Computed values

Task: estimate the r2SCAN+SOC result for a neutral Ga-on-Y antisite defect (Ga_Y) (14-fold site) in Y4Ag2InGa (R-3m) (32-atom cell, from the pure elements) (remark: doubtful: it includes the strain energy of another functional's geometry).
Answer: energy of formation 1.1 eV

Q: What does HISS give for the (110) face of La3Cu2Zn (P4/mmm) (7.7 Å film)?
A: The density of electronic states g(E) within roughly 0.2 eV on either side of the Fermi level is 0.734 states/eV per atom.

Q: What does sX-LDA give for the (10-10) face of NaLaSe2 (R-3m) (12.5 Å film)?
A: The calculated lowest direct band-gap energy E_dir is 2.194 eV.

Task: estimate the DFT (LDA) result for In2SbP (P-4m2).
Answer: volume 29 Å³ per atom

Q: What does EAM (force field) give for Ag3Cu2 (P4/nmm)?
A: The G_Hill is 29.35 GPa, the isotropic Young's modulus in the Voigt–Reuss–Hill (VRH) scheme is 81.04 GPa, the C11 is 147.5 GPa, the C12 is 79.68 GPa, the C13 is 109.3 GPa and the C33 is 128.9 GPa.

Q: What does r2SCAN+SOC give for Zr substituting for Ti in TiTa2Nb5 (I4/mmm) (1 in 4) (remark: doubtful: it includes the strain energy of another functional's geometry)?
A: The ΔE_sub is 0.2 eV.

Task: estimate the PET-OMat-S (machine-learned potential) result for the (101) face of V5Mo4Rh (P4/mmm) (11.9 Å film).
Answer: surface energy σ 2.8 J/m²

Q: What does HSE03 give for Ba2Ca3Ag2 (C2/m)?
A: The calculated electronic band gap is 0.0 eV.

Task: estimate the DFT-r2SCAN result for the (101) surface of V5Se4 (I4/m) (12.3 Å film) (remark: doubtful: the cells may differ in a second way, such as a distortion that only some of them made, so their differences needn't come from the stated change).
Answer: E_vac − EF 4.0 eV

Q: What does DFT-PBEsol give for a neutral N-site vacancy (V_N) (3-fold site) in AlB4N5 (I-4) (30-atom cell)?
A: The total spin moment per cell is 0.999 μ_B and the max. atomic spin moment ms is 0.207 μ_B.

Task: estimate the DFT-r2SCAN result for a (10-10) film of La3In2Ge (about 9 Å thick (on the ordered crystal's own axes), with Ga for the outermost In).
Answer: density of electronic states g(E) within roughly 0.2 eV on either side of the Fermi level 0.641 states/eV per atom

Task: estimate the optB88-vdW result for a Li atom occupying an Ag lattice site (Li_Ag) in Ag4In (I4/m) (3.12% Li) (remark: doubtful).
Answer: density of electronic states g(E) within roughly 0.4 eV on either side of the Fermi level 0.261 states/eV per atom

Q: What does DFT-HSE06 give for Au6InSb (Pmm2) (remark: doubtful: it includes the strain energy of another functional's geometry)?
A: The alloy formation enthalpy from the Pmmn parent compounds Au3In and Au3Sb is -5.382 meV per atom.

Task: estimate the PET-OMAD-S (machine-learned potential) result for Sr2PdGa10 (I4/mmm).
Answer: E_f -0.5 eV per atom

Task: estimate the DFT-r2SCAN result for Sn substituting for In in Ca2Zn2In (P4/mbm) (1 in 6).
Answer: a-axis lattice constant 7.592 Å, c-axis length 4.214 Å, mean distance between the dopant and its 4 nearest neighbours 3.088 Å and ΔV/V (per-atom volumes) -0.059 %

Task: estimate the r2SCAN+rVV10 result for an Au atom occupying a Zn lattice site (Au_Zn) in wurtz-kesterite Li2ZnSnS4 (25% Au).
Answer: total spin moment per cell 1 μ_B and max. atomic spin moment ms 0.278 μ_B

Q: What does TM give for Cd substituting for Hf in rock-salt HfC (Fm-3m) (1 in 16)?
A: The density of electronic states g(E) within roughly 0.4 eV on either side of the Fermi level is 0.221 states/eV per atom.

Q: What does optPBE-vdW give for a Re atom occupying a Cd lattice site (Re_Cd) in CdAs2 (I4122) (1 in 8) (remark: doubtful: it includes the strain energy of another functional's geometry)?
A: The ΔE_sub is 3.4 eV.

Task: estimate the DFT (LDA) result for the (100) surface of Ga3NAsSb (Imm2) (11.2 Å film).
Answer: E_vac − EF 4.6 eV

Task: estimate the DFT-PBEsol result for BeO (P42/mnm).
Answer: median photon energy of the optical transitions 13.66 eV

Q: What does DFT-r2SCAN give for a La atom occupying an Y lattice site (La_Y) in YAlGe (I4/mmm) (1 in 10)?
A: The ΔE_sub is 0.3 eV.

Task: estimate the DFT-PBEsol result for the (110) face of BaGeAs2 (I-42d) (15.8 Å film).
Answer: ionisation energy 3.7 eV

Task: estimate the DFT-HSE06 result for Al2Ge2O7 (P21/c) (remark: doubtful: it includes the strain energy of another functional's geometry).
Answer: E_f -2.4 eV per atom

Task: estimate the PBEsol+DMFT result for CoAg7 (Fmmm).
Answer: calculated electronic band gap 0.0 eV